Calculated properties

Task: estimate the ωB97X-D3(BJ) result for the precursor complex in the gas-phase ligand metathesis of Ti(C2H5)Cl3 with Zn(C2H5)2 giving Ti(C2H5)2Cl2 and Zn(C2H5)Cl (spin singlet).
Answer: Zn–Cl separation for the bond created by the reaction 2.61 Å and Zn-Cl MBO (bond formed on reaction) 0.25

Task: estimate the HSE06 on r2SCAN geometries result for an O atom (bonded to 1 In and 3 Zn; to 4 Zn without the defect; 3.24 Å from the defect) at interstitial H (charge -1; as a hydroxyl; nearest metals Zn at 2.2 Å, Zn at 2.4 Å, Zn at 2.5 Å, Zn at 2.5 Å and Zn at 2.6 Å) in amorphous In-Zn oxide (In:Zn = 1:3) (remark: such values missed their lab check; a learned potential made the glass; it may ionize in a larger cell; metals trap two of the electrons, and in HSE06 such forms are almost never as stable as charge +1; the sign means little, as η is near 1).
Answer: electric quadrupole coupling constant C_Q of the O-17 nucleus -2.21 MHz

Q: What does RPBE give for B in place of Si at the coincident-lattice interface between the Si-terminated (111) face of NiSi2 and the O-terminated (0001) face of α-quartz SiO2 (interfacial solute density of one atom per 0.88 nm², 7:4 surface cells in coincidence at 19.1°, SiO2 side strained by 2.4% and 2.4%) (remark: not checked against measurements; an idealized interface, with no sites tried inside the SiO2; the partner has distorted)?
A: The E_seg,min (from a substitutional site in bulk NiSi2, negative if bound) is -1.09 eV.

Q: What does RPBE on rescaled r2SCAN geometries give for off-center C_Ni paired with off-center O_Ni in NiSi (space group Pnma) (isostructural with MnP, 96 atomic sites per supercell) (remark: not checked against measurements; may include binding to the vacancies beside the guests; the two sharing one site, which wasn't tried, may be lower; the interaction reaches far, so further shells and periodic images may matter)?
A: The binding energy E_b in the most energetically favorable arrangement identified (positive values indicate attraction) is 1.351 eV.

Task: estimate the HSE06 ΔSCF on r2SCAN+rVV10 geometries result for an F atom (bonded to C; one of 6 alike) of intact adsorbed octafluorocyclobutane on pristine monoclinic ZrO2(-111) (adsorbate coverage of 0.75 per nm²) (remark: not checked against measurements).
Answer: F 1s BE shift (reference: F attached to C in C4F8 vapor) -0.33 eV

Task: estimate the optB88-vdW//rev-vdW-DF2 result for the surface reaction (CH3)2NNH2_ads → N(CH3)2_ads + NH2_ads on Ru(0001) with an O precoverage of 9.8 × 10¹⁴ atoms/cm² (supercell area of 1.02 nm²) (remark: the same calculation in rev-vdW-DF2 missed its lab check on clean surfaces' barriers).
Answer: E_a from the adsorbed reactant 0.66 eV and E_TS(covered) − E_TS(clean), both relative to the gas phase 0.10 eV

Task: estimate the DD-PBE0 on HSE06 geometries result for iron on the gallium site adjacent to beryllium on the gallium site (FeGa–BeGa) in hexagonal GaN (charge -1, spin 5/2, about C1 symmetry, nucleus: N with 3 Ga at 1.94 to 1.95 Å and 1 Fe at 1.98 Å, 1.98 Å from the atom with the most spin).
Answer: isotropic hyperfine parameter A_iso of ¹⁴N 5.00 MHz, ¹⁴N dipolar HFCC A_dip (A∥ = A_iso + 2A_dip) 0.98 MHz, ¹⁴N quadrupole coupling constant e²qQ/h -0.79 MHz and Voronoi atomic spin population ρ 0.167 electrons

Q: What does harmonic transition-state theory on optB88-vdW//rev-vdW-DF2 give for the dissociation of adsorbed HCOOH into adsorbed CHOH and O on Rh(111) at an EtCp precoverage of 1.9 nm⁻² (supercell area of 1.57 nm²) (remark: the same calculation in rev-vdW-DF2 missed its lab check on clean surfaces' barriers)?
A: The log10 of the forward rate constant in s⁻¹ at 200 °C is 3.1, the log10 of the forward rate constant in s⁻¹ at 300 °C is 4.7, the log10 of the forward rate constant in s⁻¹ at 400 °C is 5.8 and the log10 of the backward rate constant in site⁻¹ s⁻¹ at 300 °C and unit coverages is 7.4.

Task: estimate the rev-vdW-DF2 with spin-orbit coupling result for AbC/AbC-stacked SnSSe over SnSe2 (S, Sn and Se planes from the bottom up) (anion positions in capital letters, lowest plane first, strained to remove the lattice mismatch) (remark: not checked against measurements).
Answer: E_v(Γ) vs. top-surface vacuum level -5.822 eV, fraction of the VBM probability density in layer 1 from the bottom 99 %, fraction of the VBM probability density in layer 2 from the bottom 1 %, CBM at M vs. vacuum (top surface) -5.388 eV, fraction of the CBM probability density in layer 1 from the bottom 32 % and fraction of the CBM probability density in layer 2 from the bottom 68 %

Task: estimate the r2SCAN+rVV10 result for the band of the antisymmetric deformation of CH3 bonded to C (4 modes per cell) at the reacting site before the step ZnEt* → Zn* + Et* (earlier: ZnEt2 dissociates at its bond to Et) on Ir(111) (clean) (1.0 nm² surface cell) (remark: not checked against measurements; noisy force constants).
Answer: I_IR per cell (E ⊥ surface) 2.0 km/mol

Q: What does r2SCAN molecular dynamics give for the recoil ejection of O from the surface of initially bare TiN(100), then modified (N replaced by O: 1.4 per nm²) (kick along the outward normal to the O atom, which has 5 O-Ti bonds to the surface and lies 0.14 Å below the highest atom, 0.71 nm² cell at 0 K, one trajectory after a recoil of 8.929 eV)?
A: The normal translational energy E_n of O at time 55.32 fs is 0.95 eV and the normal translational energy E_n of O at time 71.9 fs is 0.77 eV.

Task: estimate the RPBE//r2SCAN+rVV10 result for the reaction Y(NMe2)2* + F* + Ga(NMe2)3(g) → Y(NMe2)3* + GaF(NMe2)2(g) at a top Y atom (originally bonded to 3 O and 3 F) on fluorinated (111) surface of cubic bixbyite Y2O3, 3.1 F atoms/nm² (1.94 nm² supercell) (remark: not checked against measurements; a state may be metastable).
Answer: reaction energy of ligand uptake 2.20 eV

Task: estimate the DFT-HSE06 result for N-vacancy defect near the interface between Al2SiO5 and GaN(0001) (6.2 Å into the GaN from interface 2 (N-face (000-1) GaN against Al2SiO5), site bonded to 4 Ga) (remark: one site in one model).
Answer: total spin moment in charge state +2 1 μ_B, shortest Ga···Ga separation across the vacancy, charge state +2 3.49 Å and largest Hirshfeld-projected spin on any one atom, an Ga atom, charge state +2 0.16 μ_B

Q: What does RPBE on r2SCAN+rVV10 geometries give for one Re atom on a free-standing 1H-MoSe2 sheet missing one complete MoSe_6 trigonal prism (remark: the same calculation in r2SCAN+rVV10 missed its lab check; includes a lasting relaxation of the sheet; the empty opening is metastable; a lower state that displaces an atom of the sheet isn't counted)?
A: The depth of the deepest binding site below the free-atom energy (positive if bound) is 7.12 eV and the energy change from an adatom on the pristine sheet to the most stable site is -6.55 eV.

Task: estimate the r2SCAN with half a core hole result for an O atom (neighbours Ga at 1.86 Å (which has 4 O), In at 2.13 Å (5 O), In at 2.14 Å (6 O); 3.25 Å from the defect) at an O vacancy (charge +2; the missing O was bonded to 2 In and 1 Ga; nearest metals In at 2.1 Å, In at 2.4 Å, Ga at 2.8 Å, Ga at 3.1 Å and Zn at 3.3 Å) in amorphous In-Ga-Zn-O (In:Ga:Zn = 2:3:1) (broadened by 1 eV, energy scale aligned to the experimental peak of ZnO) (remark: such values missed their lab check; a learned potential made the glass; includes a lasting rearrangement of the glass).
Answer: O K-edge absorption threshold (taken at a cross-section of 0.25 Mb) 531.59 eV, O K-edge XAS centroid (528–548 eV) 538.81 eV, E_peak (O K-edge XAS, peak 1 of 4) 533.2 eV, O K-edge NEXAFS peak energy (2nd peak out of 4) 537.1 eV, O K-edge absorption peak energy (3rd of 4 peaks) 540.0 eV and energy of the 4th of 4 peaks in the oxygen K-edge X-ray absorption spectrum 543.9 eV

Q: What does DFT-r2SCAN give for vacancy-assisted lanthanum migration in W2C (space group P-31m) (substitutional on the W site, paired with V_W) (remark: not checked against measurements; activation energies built on it missed their lab check)?
A: The in-plane migration barrier, (001) plane is 4.47 eV, the upper-bound activation energy for migration in three dimensions is 4.68 eV and the peak energy of the highest impurity–vacancy exchange step, measured from the most strongly bound impurity–vacancy pair is 4.13 eV.

Q: What does DD-r2SCAN give for sodium on the zinc site adjacent to sodium on the zinc site (NaZn–NaZn) in wurtzite ZnO (lowest-energy structure taken separately for each charge) (remark: not checked against measurements)?
A: The charge-state -1 relaxation volume, Fermi level pinned to the valence band edge is 11.4 Å³, the relaxation volume at charge -1, Fermi level at the bottom of the conduction band is 8.9 Å³, the ∂E^f/∂ε_biax, (001) plane, tensile ε > 0, q = -1, E_F = VBM is -145 meV/% and the dE_f/dε (uniaxial stress ∥ [100], tensile ε > 0, q = -1, E_F = E_VBM) is -40 meV/%.

Q: What does RPBE + transition-state theory with a kT/h prefactor give for a Si dangling bond (backed by two Si and one Ge, a model of the Pb1 centre) near the interface of SiO2 on pseudomorphic Si0.5Ge0.5(001) with the in-plane lattice constant of Si (1.0 Å into the Si0.5Ge0.5 from interface 1, total charge 0, reaction: Si• + HCl → Si-Cl + H) (remark: one path at one site in one model; a route with other bond changes is lower; not checked against measurements)?
A: The log10 of the ZPE-corrected forward rate constant in s⁻¹ at 125 °C is -7.0, the log10 of the ZPE-corrected forward rate constant in s⁻¹ at 400 °C is 1.4, the log10 k_−1 (k_−1 in s⁻¹, reverse step, ZPE-corrected) at 125 °C is 9.1 and the log10 k_−1 (k_−1 in s⁻¹, reverse step, ZPE-corrected) at 400 °C is 10.9.

Q: What does DD-r2SCAN give for a hydrogen interstitial adjacent to germanium on the silicon site (H_{i}–Ge_{Si}) in 4H-SiC (at a cubic (k) Si lattice site, total spin moment 1 μB in the 0 charge state and 0 μB in the -1 charge state) (remark: one charge is never the lowest (negative U); the pair isn't bound at some charges; such values missed their lab check)?
A: The photon energy of vertical emission on electron capture at charge 0, if radiative is 1.45 eV, the vertical excitation energy from the defect level to the CBM, initial charge state -1 is 2.81 eV, the vertical PL energy, valence band hole captured by the defect at q = -1 is 0.69 eV and the optical ionization energy (vertical) for hole detrapping from charge 0 is 2.06 eV.

Task: estimate the B3LYP-D4/C-PCM result for the intermediate in the aqueous oxidation of the Si-Si bond of SiF2-Si on an edge of a ten-atom cage cut from silicon and capped with H, as on a (100) face (a cluster model of silicon) by H2O2 with HCl (3 further explicit waters, etchant at 1 mol/L, its parts already together, multistep oxidation; at this point: adduct).
Answer: length of the Si–Si bond to the leaving group 2.370 Å, new-bond length d(Si–O) 1.884 Å and ∠(new ligand–central atom–leaving group) 85 degrees

Q: What does HSE06 on r2SCAN geometries give for an O atom (bonded to 3 Ga at 1.81 to 2.03 Å) in amorphous Ga2O3 (a-Ga2O3) (melt-quench model no. 7, without defects) (remark: such values missed their lab check; a learned potential made the glass)?
A: The electric quadrupole coupling constant C_Q of the O-17 nucleus is 6.29 MHz.

Q: What does ωB97X-D3(BJ) give for an intermediate of the gas-phase oxidative addition Rh(EtCp) + PH3 → RhH(EtCp)(PH2) (triplet electronic state, with both the bonds the reaction breaks and those it forms)?
A: The S − ΣS(free reactants) at 298 K, 1 bar is -149.5 J/(mol K), the q_Hirshfeld (first reactant fragment) is 0.05 e and the total spin population on the atoms of the first reactant is 1.67.

Q: What does r2SCAN+rVV10 give for the ligand transfer F* + B(CH3)3 → CH3* + BF(CH3)2, which hands CH3 to a top Al atom (originally bonded to 2 O and 2 F) on a-Al2O3 with an areal fluorine density of 7.2×10¹⁴ cm⁻² (1.11 nm² supercell) (remark: one patch of a glass that a learned potential made; the surface is metastable, as it has a lower form)?
A: The bond length of the newly formed C–Al bond in the product state is 1.92 Å.

Q: What does LAK on r2SCAN geometries give for an O atom (bonded to 2 Ga and 1 Zn; 3.33 Å from the defect) at an O vacancy holding one H (charge -1; as H on metal; the missing O was bonded to 2 Ga and 1 Zn; nearest metals Ga at 1.4 Å, Zn at 1.8 Å, Ga at 2.2 Å, Ga at 3.1 Å and Ga at 3.2 Å) in a-Ga-Zn-O (cation ratio Ga:Zn = 2:1) (remark: such values missed their lab check; a learned potential made the glass; metals trap two of the electrons)?
A: The electric quadrupole coupling constant C_Q of the O-17 nucleus is 5.03 MHz.

Q: What does DFT-HSE06 give for Ru on Ti's site in rhombohedral BaTiO3 (space group R3m) (remark: less sure for a partly filled d or f shell; the host's gap is unsure)?
A: The (0/-) level relative to the valence band maximum is 2.45 eV, the (0/-) level's depth below the conduction band minimum is 1.71 eV, the (-/2-) level relative to the valence band maximum is 2.84 eV and the (-/2-) level's depth below the conduction band minimum is 1.32 eV.

Q: What does HSE06-D3(BJ)//r2SCAN+rVV10 with a ωB97M-V cluster correction give for the reaction Si-H* + Zr(NEtMe)4 → Si-NEtMe* + ZrH(NEtMe)3 (ligand's swap with surface hydrogen) on H-terminated Si(100)-(2×1) with one H per dimer atom (cell area 1.18 nm²) (remark: not checked against measurements; crowded by its periodic images; the saddle covers only part of the step)?
A: The transition-state energy above the adsorbed reactants is 0.93 eV, the saddle-point energy relative to the reactant asymptote is -0.04 eV and the back-reaction barrier from the surface-bound products is 0.78 eV.

Q: What does DFT-r2SCAN give for Fe_{i} migration in TaN (space group P-6m2) (remark: not checked against measurements; a lower path may be missing)?
A: The in-plane migration barrier, (001) plane is 3.92 eV, the upper-bound activation energy for migration in three dimensions is 4.11 eV and the highest saddle-point energy along the Fe diffusion path relative to bulk Fe is 11.43 eV.

Q: What does HSE06 on r2SCAN geometries give for an O atom (bonded to 1 In and 3 Zn; 2.86 Å from the defect) at an O vacancy holding one H (charge +1; as H on metal; the missing O was bonded to 1 Ga and 3 Zn; nearest metals Zn at 1.9 Å, Zn at 1.9 Å, Ga at 2.4 Å, Zn at 3.0 Å and Ga at 3.4 Å) in amorphous In-Ga-Zn oxide (In:Ga:Zn = 1:3:2) (remark: such values missed their lab check; a learned potential made the glass)?
A: The electric quadrupole coupling constant C_Q of the O-17 nucleus is 3.11 MHz.

Q: What does ωB97M-V//ωB97X-D3(BJ) give for gaseous Zr(NHtBu)(OMe)3 (name: (tert-butylamido)trimethoxozirconium)?
A: The energy of the relaxed cation relative to the cation at the neutral geometry is -0.66 eV.

Task: estimate the DFT-r2SCAN result for a phosphorus interstitial (P_{i}) in RhSi (space group Pnma) (other low-energy position, P in place of a host Si pushed off-site, P neighbors Rh ×6 and Si ×1, P offset 0.21 Å from the nearest regular Si lattice site).
Answer: q_Bader(P) -0.09 e and P Bader volume 12.9 Å³

Task: estimate the HSE06 on r2SCAN geometries result for Hf_Zn-doped Zn2SnO4 (P4122) at 6.25% site fraction, 1.5×10²¹ Hf/cm³ (r2SCAN cell dimensions of the dopant-free crystal, periodic neutral dopants on 6-coordinate sites with O ligands, local point group 2, spin-orbit effects excluded) (remark: not checked against measurements; another form is close in energy, and other methods may prefer it).
Answer: VBM energy of the doped crystal relative to the pristine VBM, after alignment at the host cores -0.102 eV, unfolded weight at the valence band edge E_v 83 %, fraction of the valence band edge state on hafnium 0.2 %, ΔE_C on doping (host-core aligned) -0.337 eV, unfolded weight at the conduction band edge E_c 99 % and Hf character of the CBM 1.2 %

Q: What does r2SCAN+rVV10 give for the band of the O-H stretch of weakly hydrogen-bonded OH bonded to Ru and Si (one mode per cell) at the reacting site after the step Ru(chd)(CO)3 → Ru(chd)(CO)2* + CO (chd = 1,3-cyclohexadiene) on SiO2(101) (α-cristobalite, 4.9 single silanols/nm²) (1.6 nm² surface cell) (remark: not checked against measurements; the product may have lower forms)?
A: The I_IR per cell (E ⊥ surface) is 0.9 km/mol.